reaction Ti(CH3)Cl3* → TiCl3* + CH3* on Al-terminated Al3Ti(110) precovered with 5.7 C2H5 per nm², cell cross-section 1.4 nm^2; harmonic transition-state theory on rev-vdW-DF2 (remark: this method missed its lab check on clean surfaces' barriers; an adsorbed state may be short-lived; the program warned about an electronic state; the layer rearranges into a higher form than its reference, and a lower one may exist; a lower path may have been missed; only an estimate, as no saddle converged; may be too fast, as any rise to the separated fragments isn't counted); log10 of the rate constant of the forward reaction in s⁻¹ at 200 °C -8.7; log10 of the rate constant of the forward reaction in s⁻¹ at 300 °C -5.0; log10 of the rate constant of the forward reaction in s⁻¹ at 400 °C -2.5
La-doped ferroelectric orthorhombic HfO2 (Pca2_1, 12.5% of cation sites) with charge-compensating vacancies on 3.12% of the O sites and the dopants successively filling adjacent cation planes perpendicular to the a axis, fully relaxed Hf28La4O62 supercell; r2SCAN+rVV10; volume per cation site 34.51 Å³; average anion off-centering along the polar direction, relative to the fluorite sites 0.195 angstrom
monoclinic HfO2 (P21/c), Ca on Hf's site next to a vacancy of O, on the O site with 3 Hf neighbours at a mean 2.08 Å, net spin 0 μB at charge 0 and 1 μB at charge -1, in a metastable form at charge -1; HISS (remark: the host also self-traps holes; such values missed their lab check); Eem for hole capture at q = -1 (vertical, if radiative) 3.57 eV; vertical photoionisation energy for hole release from charge state 0 6.45 eV
a bilayer of GaSe-type GaInS2 (S-Ga-In-S from the bottom) on HfSe2 midway between AbC AccA and AbC BaaB stacking, sites lettered from the bottom, anions in capitals, strained to a common lattice; DFT (LDA) (remark: not checked against measurements); energy relative to AbC AccA stacking 22.99 meV per unit cell; vertical separation between the closest atomic planes of neighboring layers 3.077 angstrom; potential step ΔV (upper minus lower vacuum) -352.5 mV